First-principles data

With r2SCAN molecular dynamics, we obtain for the recoil ejection of O from the surface of SiO2(101) (α-cristobalite) with a surface Cl density of 4.9 nm⁻² (individual trajectory of oxygen recoiling perpendicularly outward from 1.87 Å below the slab's highest atom, initial kinetic energy 11.28 eV, 2 O–Si bonds to the surface, 0 K, 1.63 nm² cell) a force pulling the O back (at 90.35 fs) of 0.01 eV/Å, a force pulling the O back (at 117.35 fs) of 0.00 eV/Å and a force pulling the O back (at 141.35 fs) of 0.03 eV/Å.